Simulation summary

| compound | symmetry | theory | remark | volume [Å³ per atom] |
|---|---|---|---|---|
| cubic TlHgF3 | Pm-3m | DFT (r2SCAN) | doubtful: two programs disagree under PBEsol | 19 |
| BeGeN2 | I-42d | DFT (PBEsol) | - | 9 |
| tetragonal Sr2BaPBi | P4/mmm | DFT (r2SCAN) | - | 41 |
| monoclinic Hg3SeTe2 | C2 | PET-OMAD-S (machine-learned potential) | - | 28 |